DFT results

Crystal	Space group	Case	Functional	Result
V3Cr4	R-3, No. 148	uniaxially strained by +1% along [0001], zero transverse strain	r²SCAN	average nearest-neighbor distance 2.482 Å; minimum first-shell distance around Cr 2.477 Å; largest Cr–ligand distance in the first coordination shell 2.528 Å
RbCuF6	R-3, No. 148	constrained to the CsCuF6 lattice	HSE	average nearest-neighbor distance 1.931 Å
TaS2	-	sheet, in-plane uniaxial ε = +1.2%, ⊥ shortest lattice translation	r²SCAN	average nearest-neighbor distance 2.473 Å; thickness d from the bottommost to the topmost atom 3.092 Å; minimum first-shell distance around Ta 2.473 Å; largest Ta–ligand distance in the first coordination shell 2.485 Å; transverse in-plane strain ε_trans -0.390 %
Pt5Cu7	Cm, No. 8	(001) in-plane biaxial strain of +3%, no out-of-plane cell relaxation	r²SCAN	average nearest-neighbor distance 2.625 Å; minimum first-shell distance around Pt 2.601 Å; largest Pt–ligand distance in the first coordination shell 2.836 Å
Zr2Sn	P6_3/mmc, No. 194	constrained to the Ti2Sn lattice	GGA-PBEsol	average nearest-neighbor distance 2.734 Å; average distance from the Zr site to its first coordination shell 2.964 Å
CsBiSSe	R3m, No. 160	(0001) in-plane biaxial strain of +1.6%, no out-of-plane cell relaxation	HSE	average nearest-neighbor distance 3.072 Å; minimum first-shell distance around Cs 3.510 Å; largest Cs–ligand distance in the first coordination shell 3.652 Å
HfVSe3Te	Pm, No. 6	constrained to the HfTaSe3Te lattice	r2SCAN+rVV10	average nearest-neighbor distance 2.604 Å; ⟨d⟩ from the V site to its 6 NNs 2.610 Å
Pb2MgSn2Se5	R-3m, No. 166	constrained to the Pb2MgSn2S5 lattice	r²SCAN	average nearest-neighbor distance 2.855 Å; ⟨d⟩ from the Se site to its 6 NNs 2.891 Å